According to LAK with a full core hole on r2SCAN geometries, an O atom (neighbours Zn at 1.83 Å (which has 4 O), Zn at 1.90 Å (4 O), In at 2.04 Å (5 O)) in amorphous In-Ga-Zn-O (In:Ga:Zn = 1:1:2) (quenched sample no. 6, free of defects, convolved with a 1 eV broadening function, energies calibrated on the observed peak of ZnO) (remark: not checked against measurements; a learned potential made the glass) has an O K-edge absorption intensity at the top of peak 1 of 2 (as a cross section) of 1.13 Mb and a X-ray absorption cross-section σ at the 2nd of 2 O K-edge peaks of 0.38 Mb. At the HSE06 on r2SCAN geometries level, an O atom (bonded to 1 In, 1 Ga and 2 Zn; 2.81 Å from the defect) at interstitial H (charge -1; as H on metal; nearest metals In at 1.8 Å, Zn at 1.9 Å, Zn at 2.5 Å, Zn at 3.0 Å and Zn at 3.0 Å) in amorphous In-Ga-Zn-O (In:Ga:Zn = 1:3:6) (remark: such values missed their lab check; a learned potential made the glass; usually not the lowest form at this charge) shows a C_Q (e²qQ/h) of ¹⁷O of 2.58 MHz. At the RPBE//rev-vdW-DF2 level, the reaction Co(tmeda)Cl2* → Co(CH3N(CH3)CH2CHN(CH3)CH3)Cl2* + H* on Si-terminated CoSi2(111) precovered with 6.1 Co per nm² (1.49 nm² cell, tmeda: tetramethylethylenediamine) (remark: an adsorbed state may be short-lived; the barrier may be too high, as the path starts above the reactants' lowest state) shows an activation barrier relative to the adsorbed reactant of 1.66 eV. According to r2SCAN ΔSCF on r2SCAN+rVV10 geometries, a surface O atom (bonded to Si, and to In of the adsorbate; accepting an H bond from O; 0.4 Å below the adsorbate-free surface's top heavy atom) beside the adsorbed product of the step O-InEt2* + O3 → O-InEt(OOOEt)* (earlier: InEt3 binds at O-H and loses Et as C2H6) on α-cristobalite SiO2(101) with 4.9 single silanols per nm² (coverage 0.61 per nm²) (remark: its lab check passed, but had no case like this; the product may have lower forms) has an O 1s binding energy (referenced to the vacuum level of the adsorbate-free surface, calibrated to one measured line) of 536.46 eV, an O 1s CLS relative to the substrate component of -1.51 eV, an initial-state contribution to the O 1s core-level shift relative to the substrate peak of -0.78 eV and an O 1s XPS shift due to final-state effects, measured from the substrate's own peak of -0.73 eV. According to DFT-r2SCAN, a pair made of substitutional Sb and a native Si interstitial (Sb_Si–Si_i) in elemental silicon (total magnetization (μB): 0 for q = +3, 1 for q = +2, metastable minimum for q = +2) (remark: the pair isn't bound at some charges) has a ΔQ (+3/+2) of 2.75 amu^½ Å and a largest atom displacement on changing charge state, +3/+2 of 0.47 angstrom. According to HSE06 + one-dimensional multiphonon theory, a pair made of a substitutional B impurity at the Ga site and the As vacancy (BGa–VAs) in gallium monoarsenide (total magnetization (μB): 1 for q = 0, 0 for q = -1, metastable minimum for q = 0) (remark: the same atoms are lower as another defect; a lower electronic state was found; the pair isn't bound at some charges; one vibration describes it poorly; such values missed their lab check badly, and real capture can be far faster) has a direct multiphonon electron capture cross-section at 300 K, charge state 0 of 2.5e-14 cm², a direct multiphonon electron capture cross-section at 150 K, charge state 0 of 3.9e-14 cm², a direct multiphonon electron capture cross-section at 450 K, charge state 0 of 1.8e-14 cm², a Cn (300 K, direct multiphonon capture, defect charge q = 0 before capture) of 1.2e-06 cm³/s and a thermal activation energy of σn near 300 K, electron capture at q = 0 of -0.02 eV. At the r2SCAN-D4//ωB97X-D3(BJ) level, gaseous Ni(acac)I (acac: acetylacetonate) (remark: the singlet is spin-contaminated, so the true gap may be twice this) shows an ES − ET of 33.9 kJ mol⁻¹. According to RPBE + transition-state theory with a kT/h prefactor, threefold-coordinated Si atom bonded to two Si and one O, close to the SiO2/Si(001) interface (1.2 Å into the Si from interface 1, total charge 0, reaction: Si-F + H2O → Si-OH + HF) (remark: one path at one site in one model; not checked against measurements) has a log10(k_forward [s⁻¹]), ZPE included, at 125 °C of -8.6, a log10(k_forward [s⁻¹]), ZPE included, at 400 °C of 0.4, a common logarithm of the zero-point-corrected back-reaction rate in s⁻¹ at 125 °C of 0.6 and a common logarithm of the zero-point-corrected back-reaction rate in s⁻¹ at 400 °C of 5.8. At the DFT-r2SCAN level, interstitial H paired with interstitial O in ruthenium monoaluminide (#221) (CsCl-structured host, 108-site supercell, separation 3.12 Å, disjoint first-neighbour shells, local environment of H: 2 Ru, 2 Al and of O: 2 Al, 3 Ru) (remark: not checked against measurements) shows an E_bind (> 0 attractive, < 0 repulsive) of -0.093 eV. At the HSE06 on r2SCAN geometries level, an In atom (bonded to 6 O at 2.10 to 2.25 Å) in amorphous oxide of In and Zn in the atomic ratio 5:1 (defect-free quenched configuration #4) (remark: such values missed their lab check, which had only other elements; a learned potential made the glass) shows a ¹¹⁵In quadrupolar coupling constant C_Q of -148 MHz. According to ωB97M-V/SMD//B3LYP-D4, HO2⁻-mediated Ge–H bond oxidation of the SiGe model cluster GeH(SiH3)2–H in aqueous solution (one-step oxidation, [etchant] = 1 M, 3 extra explicit H2O) (remark: this method missed its lab check; probably too high, as this functional overestimates saddles with a long O-O bond) has an electronic energy of the transition state relative to the separated reactants (Ge-O forms, H-O forms, Ge-H breaks, O-O breaks and H transfer) of 85.8 kJ/mol. At the LC-ωPBE-D3(BJ)/SMD//B3LYP-D4 level, Ge-Si bond oxidation by H2O2 + HF in water (SiGe, cluster model Ge(SiH3)3-SiH3) (3 more explicit waters, c(etchant) = 1 mol/L, etchant preassembled, oxidation in multiple steps) (remark: this method missed its lab check; ωB97M-V's barriers for Ge and SiGe are far above those from measured etch rates) shows a largest free energy barrier at 25 °C measured from the reactants or any preceding minimum of 135.2 kJ mol⁻¹ and a log10 of the pseudo-first-order Eyring rate constant per bond in s⁻¹ at 25 °C and 1 mol/L preassociated etchant of -10.9.